formula  symmetry  case  theory  remark  result
cubic Y2ZnAl  Fm-3m  neutral zinc-on-aluminum antisite defect (ZnAl), 32-atom cell, chemical potentials of the pure elements  HSE06 hybrid DFT  doubtful: it includes the strain energy of another functional's geometry  E_form 0.28 eV
(100)-oriented monoclinic YHOSe surface  P21/m  10.3 Å slab  GGA-PBEsol  -  E_vac − E_CBM 3.07 eV
(11-20)-oriented rhombohedral LaPdGaAl surface  R3m  6.4 Å slab  r2SCAN meta-GGA  -  E_surf 1.27 J/m^2
(100)-oriented tetragonal VCo3Ni4 surface  I4/mmm  5.2 Å slab  GGA-PBEsol  doubtful  vacuum work function 4.82 eV
monoclinic Cd3Zn4O7  Cm  neutral cadmium-on-zinc antisite defect (CdZn) (site 1 of 4), calculated in a cell of 28 atoms  DFT-LDA  -  computed highest occupied to lowest unoccupied eigenvalue gap 0.000 eV
(11-20)-oriented hexagonal BaAg2 surface  P6/mmm  9.6 Å slab  mBEEF  doubtful: it includes the strain energy of another functional's geometry  E_surf 0.56 J/m^2
triclinic SiAsS  P-1  nanosheet, 1 ML  DFT-LDA  -  CBM effective mass 0.30 m_0
monoclinic Ga3SiCN3  Pm  neutral silicon self-interstitial (Si(i)), calculated in a cell of 32 atoms  HSE06 hybrid DFT  -  maximum atomic displacement in the host lattice 0.689 Å
(010)-oriented orthorhombic La2WN4 surface  Fddd  13.3 Å slab  GGA-PBEsol  -  ionization energy 4.15 eV
trigonal RhTeBr  P3m1  nanosheet, 1 ML  PET-OMat-S+D3(BJ) (machine-learned potential)  -  cleavage energy 0.40 J/m^2
(11-20)-oriented trigonal CaAg2S2 surface  P-3m1  10.3 Å slab  N12-SX  -  computed VBM–CBM gap 1.93 eV
Sc2Pt2Ga  -  (100)-cut slab, around 8 Å in thickness, indices relative to the ordered structure's axes, outermost Ga exchanged for Al  optB88-vdW  -  vacuum work function 4.50 eV